DFT results

formula & case & theory & remark & σ of the defect formation energy E^f over all sampled sites for q = +1 [eV] & σ of the defect formation energy E^f over all sampled sites for q = -1 [eV] \\
\hline
substitutional N on the O site in amorphous In-Ga-O (In:Ga = 1:5) & Fermi level at the conduction band minimum, against ½N2 and ½O2 & HISS & a learned potential made the glass; not checked against measurements, and a related check on crystals missed & 0.64 & 0.46 \\